Simulation summary

r²SCAN predicts that RuPt (space group R-3m) (+1% biaxial strain in the (0001) plane, other dimensions held) (remark: without LO-TO splitting) has a highest zone-center phonon of 202 cm⁻¹.
GGA-PBEsol gives TiRu2Al (space group P4/mmm) (uniaxially strained by +2% along [001]) a mean transverse strain of -0.525 %.
GGA-PBEsol predicts that CrTiNbN3 (space group P3m1) has a density of states within about 0.2 eV of the Fermi level of 0.404 states/eV per atom, a spin polarisation near the Fermi level of -6.92 % and a largest spin moment on one atom of 2.222 μB.
GGA-PBE predicts that Mo2AsP (space group P-6m2) has a density of states within about 0.2 eV of the Fermi level of 0.433 states/eV per atom and a mean Fermi velocity of 5.690 10⁵ m/s.
PET-MAD-S 1.6 (machine-learned potential) predicts that Na2WSe4 (space group Fd-3m) has a volume of 28 Å³ per atom.
SevenNet-0 (machine-learned potential) predicts that a sheet of NbSe2 has a lowest optical phonon at the zone centre (negative if imaginary) of 103.0 cm⁻¹.
SevenNet-l3i5 (machine-learned potential) gives RuIrCuAg (space group P4mm) a volume of 15 Å³ per atom.
PET-MAD-S 1.6 (machine-learned potential) predicts that HfWO5 (space group Pc) (+3% shear, axes [010] and [100]) has an energy relative to the unstrained cell of 1.903 meV/atom and a shear stress of 1.447 GPa.